m-HfO<sub>2</sub>, Ca-F pair (Ca<sub>Hf</sub>–F<sub>i</sub>), total spin moment of 1 μB in the -2 charge state and 0 μB in the -3 charge state, with a metastable structure in the -2 charge state; HISS (remark: one charge is never the lowest (negative U); the host also self-traps holes; from an extrapolated curve; such barriers missed their lab check, and real ones can be far lower); classical capture barrier from the configuration-coordinate curves (hole capture at charge -3) 0.10 eV
monoclinic ZrO2(010) between TiN(001) electrodes with 5.5 more O per nm², Mg on Zr's site (3.2 Å into the monoclinic ZrO2(010) from the electrode's outer plane; nearest its centre are Mg at 0.0 Å, O at 2.0 Å and O at 2.0 Å) in a stack; PBEsol on r2SCAN geometries (remark: atoms' shifts narrowly missed their lab check; one small model of the interface; includes a wider rearrangement of the stack); initial-state Zr 3d binding-energy shift caused by the defect (one atom 3.2 Å from the defect's centre) -0.17 eV; initial-state Ti 2p binding-energy shift caused by the defect (one atom 3.2 Å from the defect's centre) -0.03 eV; initial-state Zr 3d binding-energy shift caused by the defect (one atom 3.3 Å from the defect's centre) -0.19 eV; initial-state Zr 3d binding-energy shift caused by the defect (one atom 3.4 Å from the defect's centre) -0.06 eV; initial-state Ti 2p binding-energy shift caused by the defect (one atom 3.4 Å from the defect's centre) -0.12 eV; initial-state O 1s binding-energy shift caused by the defect (one atom 3.5 Å from the defect's centre) -0.08 eV